According to DFT-LDA, orthorhombic Au₂AgAl (Cmmm) (same cell size and shape as Au₂AgZn) has a mean density of states in a window of roughly ±0.2 eV centred on EF of 0.298 states/eV per atom and an average Fermi velocity of 9.252 10⁵ m/s.

According to MS2, orthorhombic ScHf₄Ti (Amm2) ((100)-plane biaxial strain: +2.4%) has a mean density of states in a window of roughly ±0.2 eV centred on EF of 0.695 states/eV per atom, a strain energy Es of 14.23 meV/atom and an average in-plane stress (tensile positive) of 4.511 GPa.